fluorinated monoclinic HfO$_2$(001) with 7.6 × 10¹⁴ bridging F atoms/cm², Cl atom (bonded to Si, and to Hf of the surface) of intact adsorbed SiMe3Cl, surface concentration Γ = 0.95 nm⁻²
functional: r2SCAN on r2SCAN+rVV10 geometries
remark: one of several forms of this termination; the surface is metastable, as it has a lower form; at best metastable, as a reacted form is lower
Q$_{Bader}$ of Cl (ground state): -0.74 e
Bader charge on Cl in the core-hole state, including the charge of the hole: -0.01 e
adsorbate Bader electron gain in the core-hole state (overstates charge transfer): 0.11

Si$_{0.5}$Ge$_{0.5}$(100) with all dimers as OH–Si–Ge–H, alternating in orientation along the row, Cl atom (bonded to Si of the surface) of reacted Cl2 (split into Cl (on Ge) and Cl (on Si)), surface concentration Γ = 0.82 nm⁻²
functional: r2SCAN on r2SCAN+rVV10 geometries
remark: one random arrangement of the alloy; other products may be lower
Q$_{Bader}$ of Cl (ground state): -0.77 e
Bader charge on Cl in the core-hole state, including the charge of the hole: -0.03 e
adsorbate Bader electron gain in the core-hole state (overstates charge transfer): 0.23